According to r²SCAN, In2SnTe (I-42d) has an electron-phonon coupling strength calculated with r2SCAN at a hole concentration of 0.05 per atom of 0.435, an ω$_{log}$ (r2SCAN, 0.05 holes/atom) of 7.5 meV, a r2SCAN superconducting transition temperature from anisotropic theory with 0.05 holes per atom of 0.4 K and a r2SCAN T$_{c}$ for p-type doping of 0.05 holes per atom of 0.4 K.